Calculated properties

aqueous-phase [Fe(C$_2$H$_3$O$_2$)(H$_2$O)$_5$]+, octahedral, quintet, ligand bound by 1 carboxyl O; ligand, in any protonation state: acetate
functional: B3LYP-D4/C-PCM with 12 explicit outer waters
Fe–O(ligand carboxyl) bond distance (mean): 2.082 Å
Fe–water bond distance (avg.): 2.193 Å
H-bond count with outer waters (solute as donor): 9
number of hydrogen bonds donated to the solute by outer-shell water molecules: 5

aqueous-phase [Fe(C$_3$H$_2$O$_4$)(OH)(H$_2$O)$_3$], octahedral, sextet, ligand bound by 2 carboxyl O; ligand, in any protonation state: malonate
functional: B3LYP-D4/C-PCM with 12 explicit outer waters
Fe–O(ligand carboxyl) bond distance (mean): 2.008 Å
average Fe–O distance to the hydroxo ligands: 1.925 Å
Fe–water bond distance (avg.): 2.098 Å
H-bond count with outer waters (solute as donor): 7
number of hydrogen bonds donated to the solute by outer-shell water molecules: 5